Computed values

PET-OMAD-S (machine-learned potential) predicts that Ca1 S4 Sn2 (space group #40) has a formation energy per atom of -0.89 eV atom⁻¹.

vdW-DF2 predicts that Pt1 Rh1 W1 (space group #107) (remark: doubtful: it includes the strain energy of another functional's geometry) has a formation energy per atom of -0.10 eV atom⁻¹.

HSE06 gives As2 La4 O4 P2 Pd3 Pt1 (space group #42) (remark: doubtful: it includes the strain energy of another functional's geometry) a formation energy per atom of -2.07 eV atom⁻¹.

vdW-DF-C09 predicts that Cu3 Pt2 (space group #84) (remark: doubtful: it includes the strain energy of another functional's geometry) has a formation energy per atom of -0.08 eV atom⁻¹.

MACE-MPA-0 (machine-learned potential) predicts that La4FeCo3Sn4N4 (space group I-42m) has a formation energy per atom of -0.53 eV atom⁻¹.

rVV10 predicts that Al1 Ga1 S1 Se1 (space group #164) has a formation energy per atom of -0.73 eV atom⁻¹.

PET-OMat-S (machine-learned potential) predicts that Co2 Fe3 Pt4 (space group #12) has a formation energy per atom of -0.15 eV atom⁻¹.

PET-OMat-S (machine-learned potential) predicts that Hf2 Pt1 Si3 (space group #69) has a formation energy per atom of -0.66 eV atom⁻¹.